Simulation summary

Compound; Symmetry; System; Functional; Remark; Electron effective mass [m0]
orthorhombic Pb₂STe; Pmm2; -; DFT (r2SCAN); -; 0.22
monoclinic Ge₄SSe₂Te; Pm; +1% [010] uniaxial strain, lateral dimensions fixed; rev-vdW-DF2; -; 0.23
tetragonal Tl₂CsScF₆; I4/m; external pressure of 8 GPa; LAK; -; 0.47
tetragonal BaSrTi₂O₆; P4/mmm; -; DFT-PBEsol; -; 0.57
orthorhombic SnGe₃O₈; Cmmm; +1.2% uniaxial strain parallel to [010]; DFT-PBEsol; -; 0.20
trigonal SnPtS₄; P3m1; -; PBE+D3(BJ); -; 0.55
AlPb2NbO6; Pmm2; on the lattice of ScPb2NbO6; mBJ; doubtful; 1.61
rhombohedral Sn₂HfSiO₈; R3m; -; LAK; -; 0.66
AlNbO4; P-4m2; at 8 GPa; optB88-vdW; doubtful; 0.74
rhombohedral NiSnO₃; R3c; -; DFT (r2SCAN); -; 0.29
orthorhombic SrPbTi₂O₆; Pmm2; -; WC; doubtful; 0.66
tetragonal Li₄PbSe₂I₂; P4/mmm; -; mBJ; -; 0.33
rhombohedral InAlO₃; R3c; -; PW91; -; 0.28
hexagonal GaS; P6̄m2; cell parameters taken from GaSe; PBE+D3; -; 0.18
tetragonal SrCaSn₂O₆; I4̄2m; -; DFT (LDA); -; 0.31
KBiHf2O6; Pmm2; -3% uniaxial strain along [010]; DFT (r2SCAN); -; 0.56
CdZnS2; P3m1; on the lattice of CdZnSe2; PW91; -; 0.12
AlInGa2O6; P-3m1; -; DFT-PBE; -; 0.24
monoclinic CuC₅N₃H₄S; P2₁; -; r²SCAN+D3(BJ); -; 5.77
monoclinic SnSiO₄; P2₁; ε_biax = -0.5% in the (010) plane; DFT-PBE; -; 0.53
monoclinic YSc₃Al₂N₆; C2; ε_biax = -1% in the (001) plane; DFT (r2SCAN); -; 0.33
tetragonal LiCuS; P4̄2m; -; DFT-PBEsol; -; 0.15
trigonal ZrSiC₂; P3m1; -; RPBE; -; 0.58
rhombohedral NaYbTe₂; R3̄m; -; DFT-PBEsol; -; 0.41
RbAu3S2; C2/m; -; DFT (r2SCAN); -; 0.37
rhombohedral Cd₃SSe₂; R3; ε_biax = +3% in the (0001) plane; DFT (r2SCAN); -; 0.11
Ti2Pt2SiGe; P-4m2; +1.6% biaxial strain in the (001) plane, other dimensions held; DFT-PBE; doubtful; 0.55
rhombohedral ScGaAl₂O₆; R3; ε_biax = +1.2% in the (101̄0) plane; DFT (LDA); -; 0.46
tetragonal SnSi₄Ge₅; I4̄; +0.5% uniaxial strain parallel to [001]; optB86b-vdW; -; 0.26
orthorhombic SiGe; Imm2; +1% biaxial strain in (010), no Poisson relaxation; GFN1-xTB (tight binding); doubtful: the gap is so narrow that the bands may be inverted; 0.26
monoclinic LiAgF₄; P2₁/c; +1.5% uniaxial strain parallel to [100]; DFT-PBEsol; doubtful; 3.40
tetragonal NaLaHf₂O₆; P4/mmm; external pressure of 3 GPa; DFT-PBE; doubtful; 1.23